{"formula": "the reaction Ru(tmm)(CO)3(g) + 11 O3(g) → Ru(s) + 7 CO2(g) + 3 H2(g) + 11 O2(g)", "case": "tmm: trimethylenemethane", "xc": "r2SCAN+rVV10//rev-vdW-DF2", "remark": "this method missed its lab check, putting depositions too far uphill", "ΔE_rxn (electronic) [eV]": -42.45, "reaction free energy at 200 °C with each gas at 1 bar [eV]": -48.37, "reaction free energy at 300 °C with each gas at 1 bar [eV]": -49.55, "reaction free energy at 400 °C with each gas at 1 bar [eV]": -50.70}